First-principles data

Calculations on triclinic Fe2 O7 Pt2 [P-1, no. 2] (gap: G0W0, wavelength: 589, thickness: 500) with r2SCAN+U with independent particles and G0W0's gap, at long wavelengths yield a zero-frequency IPA refractive index n(0) of 2.70 and an independent-particle birefringence Δn in the long-wavelength limit of 0.129. With r²SCAN, we obtain for KCu3Sn2O6 [C2/m] a bulk elastic modulus of 119 GPa.